Computed values

Formula & Symmetry & System & Method & Result \\
\hline
titania-II & - & -0.8% uniaxial deformation along [001] & MACE-MPA-0 (machine-learned potential) & elastic strain energy 0.510 meV atom⁻¹; σ (uniaxial, tension positive) -1.932 GPa \\
Nb3Si & I-4 & -1.5% biaxial strain in the (001) plane & SevenNet-0 (machine-learned potential) & elastic strain energy 5.387 meV atom⁻¹; ⟨σ$_{∥}$⟩ (tension positive) -3.457 GPa \\
wurtzite ZnSe & P63mc & +1% uniaxial strain along [0001], other dimensions held & DFT (PBEsol) & elastic strain energy 0.530 meV atom⁻¹; σ (uniaxial, tension positive) 1.179 GPa \\
WS$_{2}$ (tungsten disulphide) & - & 2D slab, uniaxially strained in-plane by -1.5%, normal to a shortest lattice vector & MACE-MPA-0 (machine-learned potential) & elastic strain energy 1.742 meV atom⁻¹; σ$_{2D}$ (uniaxial, tensile positive) -1.254 N/m \\
InTe (indium(II) telluride) & - & 2D slab, -1% in-plane biaxial strain & PW91 & elastic strain energy 1.949 meV atom⁻¹; mean in-plane stress (σ$_{xx}$ + σ$_{yy}$)/2 (negative in compression) -0.559 N/m \\
BaPbTi$_{2}$O$_{6}$ & P4/mmm & under biaxial strain of -2.25% in the (001) plane & DFT-LDA & elastic strain energy 15.94 meV atom⁻¹; ⟨σ$_{∥}$⟩ (tension positive) -9.742 GPa \\
Ti$_{5}$HfCN$_{5}$ & Cm & +1% uniaxial deformation along [100] & PET-MAD-S 1.6 (machine-learned potential) & elastic strain energy 1.356 meV atom⁻¹; σ (uniaxial, tension positive) 4.248 GPa \\
Ga2AlSb3 & Pm & +2% uniaxial strain along [001], other dimensions held & DFT (PBEsol) & elastic strain energy 3.349 meV atom⁻¹; σ (uniaxial, tension positive) 1.960 GPa \\